Calculated properties

* tellurium(VI) oxide (TeO3) in C2/m, monoclinic, ultrathin sheet, 2-layer-thick film: HSE06+D3 electron affinity χ 6.13 eV
* TiCu5In2 in P4/mmm, neutral Cu-on-In antisite (14-fold site), 32-atom cell, from the pure elements: optPBE-vdW (remark: doubtful: it includes the strain energy of another functional's geometry) energy of formation -0.08 eV
* ScSbSe3, ultrathin sheet: r2SCAN+rVV10 electron affinity χ 4.60 eV
* Cu2HfP2 in P-3m1, trigonal: DFT (LDA) density of states N(E) averaged over approximately EF ± 0.4 eV 0.166 states/eV per atom
* MgCoCuO3 in Pmn21, orthorhombic: DFT-r2SCAN E_f -1.53 eV per atom
* PbCdSe2 in P63mc, hexagonal, (10-10) surface, d_slab = 11.0 Å: rev-vdW-DF2 electron affinity χ 4.21 eV
* Rb2PtH6 in Fm-3m, cubic, (110) surface, d_slab = 11.9 Å: DFT-r2SCAN γ_surf 0.22 J m-2
* Pt5Cu6Zn in Immm, orthorhombic, (001) surface, d_slab = 5.7 Å: DFT-r2SCAN work function φ 5.17 eV
* discandium trisulfide (Sc2S3) in R-3, rhombohedral: DFT-r2SCAN lattice parameter a 6.430 Å, length of lattice vector c 18.27 Å
* Hf3Pt2Se10 in C2/m, monoclinic: N12-SX theoretical energy gap 1.26 eV
* Cs3F2Cl in P-3m1: DFT-PBEsol (remark: doubtful) hole eff. mass (directional harmonic avg.) 3.795 m₀
* MgPt7 in Fm-3m, Ag substituting for Pt (next to 12 Pt), 1 in 28: DFT-PBEsol density of states N(E) averaged over approximately EF ± 0.4 eV 0.996 states/eV per atom
* EuPd3 in Pm-3m, cubic, (111) surface, d_slab = 4.7 Å: DFT-PBEsol density of states N(E) averaged over approximately EF ± 0.2 eV 3.102 states/eV per atom, near-EF spin polarization 76.28 %, largest atomic spin magnetic moment 6.603 μB
* K3Au3As2 in R-3m, Cd substituting for Au, 1 in 12: DFT-r2SCAN lattice parameter a 6.155 Å, length of lattice vector c 20.47 Å, mean distance between the dopant and its 2 nearest neighbours 2.588 Å, per-atom volume change ΔV/V0 0.271 %
* Sr2Mg6Sn3 in P31m, trigonal, neutral tin antisite on the magnesium site (Sn_Mg) (10-fold site), 33-atom supercell, referenced to the pure elements: r2SCAN+rVV10 energy of formation -0.45 eV
* Pb7S3Se4 in C2/m: DFT-PBEsol cell volume per atom 27.2 Å^3/atom
* MgCu2GeSe4 in I-42m, tetragonal: DFT-PBEsol (remark: doubtful: the gap is so narrow that the bands may be crossed or inverted) theoretical energy gap 0.10 eV
* Ga2Al3P4As in Imm2, neutral Al vacancy (site 1 of 3), 30-atom cell: DFT-HSE06 theoretical largest spacing between adjacent energy levels near the Fermi level 1.408 eV, theoretical E_LUMO − E_HOMO 0.000 eV
* BaPdO3 in P63mc, hexagonal, (10-10) surface, d_slab = 19.6 Å: DFT-r2SCAN electron affinity χ 2.24 eV
* CsNa2H3 in Immm, orthorhombic, (100) surface, d_slab = 8.2 Å: DFT-HSE06 γ_surf 0.26 J m-2
* AgMnSe2 in P-3m1, trigonal: CHGNet 0.3.0 (machine-learned potential) cell volume per atom 20.8 Å^3/atom
* Hf3Ti2W3C4 in P3m1, trigonal, neutral tungsten vacancy defect (Vac_W) (site 3 of 3), 48-atom supercell, referenced to the pure elements: DFT-PBEsol energy of formation 2.26 eV
* ScTi2PtN in I4/mcm, tetragonal, neutral titanium vacancy defect (Vac_Ti), 30-atom host supercell: r2SCAN+SOC density of states N(E) averaged over approximately EF ± 0.4 eV 0.623 states/eV per atom
* Ca6Al2O in C2/m, monoclinic: r2SCAN+D3(BJ) density of states N(E) averaged over approximately EF ± 0.4 eV 0.712 states/eV per atom